Computed values

Task: estimate the r2SCAN-D4/SMD//B3LYP-D4 with no outer waters result for the aqueous equilibrium [In(H2O)6]³⁺ + C6H6NO6³⁻ ⇌ [In(C6H6NO6)(H2O)3] + 3 H2O (ligand, in any protonation state: nitrilotriacetate) (remark: the same calculation in ωB97M-V/SMD missed its lab check; the method's mean absolute error on like measurements is 8.8 log units).
Answer: log stability constant (log₁₀ K) at 25 °C 43.8

Task: estimate the rev-vdW-DF2 on r2SCAN+rVV10 geometries result for one Ar atom in a-SiCN:H (39 at.% H, Si₃₆N₂₂C₂₈H₅₄) (closest guest–host pair Ar···H at 2.21 Å, in one cell's bottleneck centred 2.05 Å from the nearest atom of the glass without the guest) (remark: not checked against measurements; the glass is a bond-switching model).
Answer: E_a for permeation (highest transition state on the easiest route through the glass vs. the free gas) 0.70 eV and migration energy E_m (deepest site to the peak of the lowest-barrier path across the glass) 0.83 eV